Relaxed structures from a DFT study of interstitial Cu at the As core of the 90° Shockley partial in AlAs (F-43m)

They can include metastable forms and reference structures, such as a clean host or a free molecule. Learned potentials proposed many of the starting structures, and made any amorphous part.

The defect in the dipole's cell (Al288As288Cu, charge -3), relaxed in r2SCAN:
577
Lattice="19.6482 -19.728 0.0167 22.0094 19.728 -0.0284 0 0 16.0645" pbc="T T T"
As 20.459 -16.851 0.032
Al 22.751 -16.018 0.03
As 15.69 -13.552 0.021
As 22.647 -13.557 0.021
Al 18.013 -12.73 0.022
Al 24.933 -12.692 0.012
As 10.984 -10.28 0.024
As 17.978 -10.266 0.018
As 24.901 -10.246 0.012
Al 13.315 -9.435 0.007
Al 20.301 -9.445 0.017
Al 27.211 -9.444 0.003
As 20.328 -6.986 0.019
As 27.221 -7 0.012
Al 22.649 -6.156 0.015
Al 29.531 -6.207 0.023
Al 8.607 -6.131 0.022
Al 15.702 -6.148 0.012
As 29.571 -3.768 0.02
As 8.515 -3.673 0.026
As 15.828 -3.691 0.01
As 22.756 -3.7 0.021
Al 3.824 -2.871 0.025
Al 18.185 -2.866 0.018
Al 25.081 -2.863 0.004
As 18.541 -0.422 0.014
As 25.367 -0.414 0.016
As 38.292 -0.425 -0.006
Al 7.94 0.404 0.049
Al 20.857 0.43 0.014
As 28.2 2.818 0
As 35.496 2.836 0.02
As 21.197 2.881 0.01
As 14.409 3.023 -0.006
Al 30.607 3.574 0.036
Al 23.543 3.705 0.003
Al 37.808 3.71 0.005
Al 16.692 3.773 0.008
As 30.65 6.078 0.009
As 16.757 6.216 0.006
As 23.643 6.17 0.005
Al 32.982 6.948 -0.003
Al 19.056 7.016 0.005
Al 25.983 6.969 0.002
As 12.157 9.436 -0.012
As 26.005 9.439 0
As 19.066 9.469 0.005
Al 14.457 10.242 0.01
Al 21.371 10.284 0.001
Al 28.336 10.255 -0.003
As 14.425 12.681 0.028
As 21.325 12.743 -0.002
As 28.302 12.728 -0.008
Al 16.712 13.513 -0.009
Al 23.635 13.56 -0.004
As 23.524 16.019 -0.006
Al 18.882 16.839 -0.011
Al 31.879 -3.019 0.13
As 3.479 -0.42 0.1
Al 1.152 0.42 0.059
Al 13.964 0.627 0.26
As 32.389 -0.611 0.533
Al 11.646 0.615 1.373
As 34.682 -0.59 1.775
As 12.245 -3.578 1.87
As 28.727 -0.46 1.94
As 10.973 2.942 1.934
As 16.999 -16.842 2.028
Al 19.304 -16.012 2.034
As 19.184 -13.553 2.027
As 26.076 -13.522 2.002
Al 14.474 -12.768 2.026
Al 21.494 -12.731 2.026
As 14.471 -10.281 2.021
As 21.453 -10.273 2.023
As 28.339 -10.274 2.006
Al 30.654 -9.513 2.013
Al 9.826 -9.41 2.033
Al 16.807 -9.449 2.027
Al 23.761 -9.44 2.022
As 30.636 -7.09 2.017
As 16.842 -6.978 2.032
As 23.781 -6.987 2.021
As 9.835 -6.913 2.028
Al 19.18 -6.158 2.028
Al 26.094 -6.171 2.016
Al 12.182 -6.063 1.962
As 5.041 -3.683 2.037
As 19.3 -3.696 2.037
As 26.173 -3.718 2.012
Al 35.123 -3.007 1.995
Al 21.641 -2.858 2.026
Al 28.489 -2.919 2.016
Al 14.684 -2.814 1.999
As 21.937 -0.405 2.038
Al 17.514 0.42 2.048
Al 24.281 0.432 2.014
Al 39.338 0.428 2.012
As 4.246 2.869 2.014
As 17.769 2.88 2.017
As 24.679 2.88 2.021
Al 34.185 3.567 2.005
Al 20.078 3.714 2.024
Al 27.062 3.666 2.015
Al 6.504 3.76 1.975
Al 13.241 3.805 1.981
As 27.141 6.143 2.018
As 34.149 6.075 2.001
As 13.302 6.239 2.01
As 20.182 6.176 2.017
Al 29.491 6.941 2.023
Al 8.724 7.019 1.968
Al 15.609 7.005 2.016
Al 22.5 6.997 2.017
As 15.61 9.448 2.02
As 29.516 9.435 2.012
As 22.526 9.461 2.012
Al 17.906 10.272 2.015
Al 24.849 10.276 2.012
As 17.859 12.725 2.013
As 24.816 12.743 2.007
Al 20.153 13.554 2.007
Al 27.138 13.577 2.008
As 20.038 16.011 2
Al 22.327 16.847 1.998
As 22.014 19.304 2.012
Al 32.928 -6.3 2.081
Al 7.362 -2.796 2.071
As 15.246 -0.418 2.075
Al 4.677 0.424 2.077
As 31.753 2.763 2.081
As 32.882 -3.88 2.16
As 7.05 -0.345 2.195
Al 31.014 0.378 2.283
As 11.787 -0.386 3.686
Al 11.194 -2.758 3.94
Al 35.708 0.395 3.916
As 20.466 -16.851 4.035
Al 22.761 -16.021 4.039
As 15.683 -13.566 4.028
As 22.642 -13.565 4.032
Al 18.008 -12.74 4.031
Al 24.938 -12.736 4.025
As 10.989 -10.277 4.036
As 17.978 -10.276 4.03
As 24.888 -10.287 4.027
Al 20.3 -9.452 4.03
Al 27.191 -9.484 4.017
Al 13.311 -9.404 4.021
As 27.177 -7.051 4.024
As 20.331 -6.992 4.029
As 13.327 -6.912 4.002
Al 29.493 -6.317 4.022
Al 22.65 -6.157 4.027
Al 15.684 -6.121 4.037
Al 8.682 -6.016 4.041
As 29.477 -3.907 4.01
As 15.778 -3.654 4.05
As 22.762 -3.701 4.027
As 36.253 -3.739 4.042
As 8.713 -3.498 4.05
Al 3.801 -2.88 4.034
Al 25.086 -2.874 4.021
Al 18.158 -2.849 4.04
As 3.47 -0.425 4.029
As 25.368 -0.42 4.018
As 38.12 -0.414 3.953
Al 1.152 0.421 4.016
Al 27.706 0.371 3.966
As 28.212 2.82 4.042
As 14.327 2.873 3.977
As 21.206 2.884 4.034
As 35.465 2.853 3.99
As 7.574 3.015 4.01
Al 16.627 3.697 4.018
Al 23.548 3.712 4.035
Al 37.799 3.695 3.99
Al 9.873 3.79 3.965
As 9.866 6.233 3.97
As 16.726 6.157 4.022
As 23.654 6.179 4.027
Al 12.164 7.024 4.014
Al 19.031 6.985 4.025
Al 25.994 6.985 4.03
Al 32.99 6.953 4.013
As 19.052 9.445 4.022
As 12.153 9.454 4.019
As 26.028 9.463 4.021
Al 14.463 10.229 4.037
Al 21.359 10.271 4.021
Al 28.362 10.298 4.022
As 21.316 12.731 4.014
As 28.363 12.791 4.013
Al 16.703 13.534 4.025
Al 23.624 13.551 4.012
As 23.507 16.01 4.003
Al 18.862 16.861 3.994
Al 31.709 -3.029 4.15
As 18.519 -0.403 4.103
Al 14.08 0.399 4.052
Al 20.85 0.432 4.06
Al 30.622 3.611 4.085
As 30.65 6.102 4.053
As 14.435 12.66 4.064
Al 8.059 0.617 4.289
As 31.226 -0.627 4.519
Al 10.374 0.611 5.401
As 28.892 -0.613 5.844
As 16.987 -16.843 6.023
Al 19.298 -16.021 6.037
As 19.18 -13.559 6.04
As 26.071 -13.525 6.048
Al 14.521 -12.719 6.037
Al 21.49 -12.74 6.04
As 21.445 -10.281 6.039
As 28.339 -10.278 6.025
As 14.493 -10.246 6.025
Al 23.751 -9.453 6.033
Al 30.649 -9.494 6.043
Al 9.829 -9.41 6.045
Al 16.825 -9.435 6.036
As 30.626 -7.067 6.05
As 16.857 -6.974 6.031
As 23.763 -7.002 6.037
As 9.837 -6.914 6.045
Al 19.191 -6.157 6.036
Al 26.076 -6.205 6.036
Al 12.182 -6.061 6.03
As 26.136 -3.759 6.033
As 5.014 -3.711 6.034
As 19.312 -3.7 6.033
As 12.238 -3.572 6.034
Al 28.454 -3.024 6.021
Al 21.651 -2.865 6.037
Al 35.079 -2.908 6.04
Al 7.323 -2.814 6.04
As 21.972 -0.417 6.04
As 34.792 -0.446 5.992
Al 24.291 0.428 6.022
Al 39.33 0.426 5.951
As 4.229 2.873 6.038
As 10.989 2.943 5.952
As 17.743 2.875 6.036
As 24.695 2.878 6.041
Al 13.274 3.74 5.994
Al 20.065 3.7 6.039
Al 34.293 3.7 6.023
Al 6.499 3.756 6.043
As 27.15 6.142 6.042
As 13.296 6.192 6.013
As 20.175 6.165 6.034
As 34.209 6.17 6.019
Al 8.723 7.012 5.989
Al 15.599 6.986 6.031
Al 22.495 6.987 6.036
As 15.611 9.43 6.04
As 29.519 9.438 6.037
As 22.521 9.452 6.029
Al 17.904 10.268 6.029
Al 24.843 10.266 6.029
As 17.864 12.722 6.027
As 24.804 12.731 6.019
Al 20.153 13.565 6.017
Al 27.124 13.559 6.016
As 20.04 16.026 6
Al 22.33 16.857 6.005
As 22.037 19.318 5.987
Al 32.919 -6.261 6.076
As 32.859 -3.832 6.123
Al 14.649 -2.788 6.078
As 6.762 -0.413 6.115
Al 4.493 0.412 6.075
Al 17.353 0.429 6.102
As 31.972 2.843 6.058
Al 27.079 3.664 6.057
Al 29.499 6.946 6.065
As 14.968 -0.341 6.204
Al 32.49 0.427 6.275
As 10.227 -0.404 7.695
Al 10.832 -2.786 7.949
Al 27.874 0.361 7.928
Al 35.987 0.443 7.939
As 15.707 -13.537 8.046
Al 24.925 -12.705 8.042
As 17.984 -10.259 8.049
As 24.886 -10.264 8.043
Al 27.196 -9.47 8.033
Al 13.327 -9.422 8.038
Al 20.304 -9.444 8.049
As 20.326 -6.984 8.05
As 27.187 -7.035 8.046
As 13.362 -6.948 8.017
Al 22.646 -6.159 8.048
Al 15.711 -6.14 8.043
As 15.838 -3.684 8.041
As 22.758 -3.701 8.046
As 36.262 -3.733 8.03
Al 25.087 -2.873 8.045
As 18.567 -0.419 8.048
As 25.446 -0.425 7.963
As 38.3 -0.409 7.983
As 28.307 2.807 8.034
As 7.638 2.881 8.024
As 21.205 2.877 8.047
As 35.523 2.886 8.017
As 14.407 3.025 8.029
Al 37.833 3.724 8.014
Al 9.89 3.778 7.965
Al 16.691 3.773 8.045
As 9.861 6.22 7.994
As 16.756 6.215 8.045
As 23.648 6.161 8.045
Al 12.165 7.005 8.021
Al 19.054 7.018 8.041
Al 33.006 6.969 8.035
As 12.153 9.443 8.031
As 26.008 9.434 8.04
As 19.065 9.471 8.039
Al 14.458 10.239 8.044
Al 21.369 10.29 8.034
Al 28.337 10.257 8.046
As 21.323 12.75 8.027
As 28.302 12.729 8.032
Al 16.703 13.541 8.028
Al 23.632 13.566 8.026
As 23.518 16.026 8.016
Al 18.878 16.855 8.007
As 20.446 -16.854 8.053
Al 22.741 -16.026 8.057
As 22.638 -13.566 8.05
Al 18.025 -12.723 8.05
As 10.994 -10.264 8.056
Al 29.496 -6.252 8.058
Al 8.609 -6.131 8.057
As 29.506 -3.835 8.06
As 8.516 -3.673 8.061
Al 3.819 -2.868 8.051
Al 18.2 -2.862 8.051
Al 31.762 -2.929 8.123
As 3.462 -0.418 8.117
Al 1.129 0.418 8.056
Al 7.939 0.405 8.082
Al 20.896 0.422 8.054
Al 30.745 3.539 8.092
Al 23.552 3.694 8.054
As 30.688 6.059 8.06
Al 25.988 6.961 8.053
As 14.429 12.676 8.057
As 31.5 -0.523 8.217
Al 13.963 0.629 8.298
Al 11.645 0.618 9.409
As 12.249 -3.577 9.903
As 26.076 -13.519 10.035
As 28.343 -10.263 10.041
Al 12.185 -6.062 9.995
Al 35.133 -2.909 10.049
Al 14.689 -2.812 10.031
As 28.21 -0.645 10.048
As 35.068 -0.447 9.983
Al 24.4 0.396 10.046
Al 39.361 0.438 10.02
As 4.239 2.872 10.045
As 10.972 2.944 9.968
As 24.723 2.857 10.048
Al 34.323 3.705 10.047
Al 6.499 3.762 10.008
Al 13.238 3.809 10.015
As 27.165 6.109 10.048
As 13.3 6.244 10.045
As 20.182 6.173 10.048
As 34.225 6.175 10.038
Al 8.724 7.028 10.002
Al 22.499 6.995 10.049
As 29.526 9.416 10.049
As 22.525 9.461 10.043
Al 17.904 10.28 10.045
Al 24.846 10.28 10.043
As 17.86 12.733 10.039
As 24.812 12.749 10.037
Al 20.152 13.564 10.034
Al 27.134 13.583 10.041
As 20.039 16.021 10.021
Al 22.327 16.852 10.023
As 22.029 19.309 10.027
As 16.992 -16.836 10.058
Al 19.299 -16.017 10.064
As 19.183 -13.558 10.06
Al 14.533 -12.711 10.061
Al 21.49 -12.742 10.059
As 21.44 -10.288 10.057
As 14.5 -10.238 10.054
Al 23.745 -9.467 10.058
Al 30.655 -9.479 10.055
Al 9.83 -9.412 10.07
Al 16.83 -9.423 10.06
As 16.856 -6.958 10.065
As 23.741 -7.026 10.059
As 30.637 -7.05 10.065
As 9.838 -6.914 10.062
Al 26.045 -6.233 10.057
Al 32.931 -6.235 10.076
Al 19.193 -6.146 10.063
As 26.08 -3.811 10.064
As 32.893 -3.81 10.095
As 5.035 -3.677 10.068
As 19.318 -3.687 10.07
Al 28.378 -3.034 10.065
Al 21.664 -2.854 10.064
Al 7.357 -2.794 10.102
As 15.254 -0.417 10.106
As 22.016 -0.408 10.061
Al 32.786 0.34 10.132
Al 4.661 0.425 10.101
Al 17.527 0.417 10.079
As 32.037 2.77 10.088
As 17.77 2.878 10.051
Al 27.117 3.617 10.058
Al 20.079 3.71 10.056
Al 29.518 6.912 10.068
Al 15.606 7.011 10.051
As 15.61 9.454 10.056
As 7.038 -0.342 10.225
Cu 30.413 -0.237 10.319
As 11.787 -0.387 11.718
As 13.33 -6.908 12.036
Al 11.193 -2.759 11.971
Al 35.996 0.439 12.033
As 14.327 2.872 12.007
As 7.572 3.018 12.042
Al 16.626 3.698 12.048
Al 37.832 3.72 12.049
Al 9.872 3.797 11.997
As 9.867 6.241 12.004
As 23.659 6.167 12.049
Al 12.163 7.037 12.047
Al 25.999 6.977 12.043
As 19.052 9.444 12.048
As 26.029 9.458 12.044
Al 21.357 10.274 12.049
Al 28.363 10.296 12.046
As 21.314 12.735 12.042
As 28.362 12.791 12.041
Al 23.621 13.556 12.042
As 23.503 16.016 12.035
Al 18.893 16.861 12.037
As 20.457 -16.848 12.073
Al 22.756 -16.02 12.074
As 22.644 -13.563 12.067
As 15.71 -13.543 12.069
Al 18.026 -12.726 12.07
Al 24.942 -12.73 12.06
As 10.994 -10.279 12.073
As 17.988 -10.264 12.066
As 24.897 -10.279 12.062
Al 27.202 -9.463 12.055
Al 13.316 -9.4 12.056
Al 20.306 -9.446 12.067
As 20.333 -6.988 12.068
As 27.197 -7.028 12.063
Al 22.65 -6.155 12.07
Al 29.503 -6.224 12.07
Al 15.688 -6.118 12.071
Al 8.681 -6.016 12.072
As 29.516 -3.806 12.077
As 15.784 -3.651 12.082
As 22.764 -3.701 12.075
As 36.279 -3.731 12.059
As 8.711 -3.497 12.08
Al 31.792 -2.95 12.099
Al 3.797 -2.876 12.066
Al 25.09 -2.864 12.087
Al 18.167 -2.847 12.071
As 3.464 -0.421 12.063
As 18.543 -0.404 12.127
As 25.401 -0.417 12.122
As 38.318 -0.404 12.055
Al 1.145 0.424 12.052
Al 14.081 0.398 12.08
Al 20.886 0.423 12.077
As 28.282 2.779 12.069
As 21.215 2.878 12.058
As 35.522 2.882 12.059
Al 30.727 3.481 12.09
Al 23.562 3.694 12.051
As 30.689 6.02 12.068
As 16.725 6.159 12.054
Al 33.003 6.949 12.05
Al 19.03 6.986 12.053
As 12.154 9.47 12.052
Al 14.46 10.261 12.061
As 14.431 12.698 12.07
Al 16.71 13.547 12.051
As 31.784 -0.552 12.163
Al 27.819 0.317 12.215
Al 8.054 0.619 12.318
Al 10.372 0.611 13.429
As 34.899 -0.432 14.005
As 10.988 2.943 13.981
Al 13.274 3.74 14.023
Al 27.081 3.666 14.045
As 13.297 6.191 14.04
Al 29.502 6.927 14.05
Al 8.726 7.021 14.023
As 17.869 12.713 14.049
As 24.802 12.731 14.048
Al 27.122 13.561 14.044
As 20.051 16.016 14.046
As 16.996 -16.839 14.091
Al 19.304 -16.015 14.087
As 19.188 -13.553 14.081
As 26.074 -13.519 14.082
Al 14.513 -12.729 14.072
Al 21.497 -12.733 14.077
As 14.489 -10.254 14.061
As 21.455 -10.273 14.075
As 28.346 -10.266 14.061
Al 30.652 -9.47 14.075
Al 9.827 -9.415 14.075
Al 16.821 -9.439 14.071
Al 23.761 -9.439 14.066
As 16.853 -6.977 14.067
As 23.782 -6.988 14.074
As 30.638 -7.04 14.078
As 9.835 -6.917 14.077
Al 19.187 -6.158 14.072
Al 26.096 -6.169 14.071
Al 32.934 -6.237 14.1
Al 12.18 -6.063 14.063
As 32.891 -3.807 14.117
As 5.011 -3.709 14.065
As 19.306 -3.703 14.071
As 26.19 -3.727 14.084
As 12.237 -3.574 14.065
Al 21.643 -2.867 14.075
Al 35.123 -2.893 14.055
Al 7.321 -2.812 14.071
Al 14.648 -2.789 14.108
Al 28.488 -2.843 14.082
As 29.037 -0.492 14.142
As 6.76 -0.411 14.147
As 21.956 -0.418 14.088
Al 4.489 0.413 14.111
Al 17.355 0.427 14.12
Al 24.272 0.425 14.082
Al 39.404 0.437 14.062
As 4.229 2.876 14.072
As 17.745 2.874 14.062
As 24.694 2.875 14.065
Al 20.067 3.698 14.059
Al 34.289 3.664 14.077
Al 6.499 3.761 14.076
As 27.147 6.144 14.054
As 34.203 6.144 14.06
As 20.176 6.164 14.06
Al 15.597 6.995 14.059
Al 22.496 6.985 14.055
As 15.607 9.443 14.064
As 29.52 9.426 14.052
As 22.52 9.451 14.054
Al 17.906 10.264 14.056
Al 24.842 10.266 14.051
Al 20.158 13.558 14.053
Al 22.339 16.853 14.051
As 22.086 19.317 14.06
As 14.97 -0.342 14.23
Al 32.536 0.365 14.249
As 31.96 2.783 14.154
As 10.227 -0.404 15.723
As 36.273 -3.772 16.047
Al 10.831 -2.786 15.979
Al 27.728 0.353 15.952
Al 35.966 0.388 15.996
Al 9.892 3.776 15.995
As 9.863 6.217 16.024
Al 12.168 7 16.048
As 13.354 -6.958 16.051
As 7.639 2.88 16.054
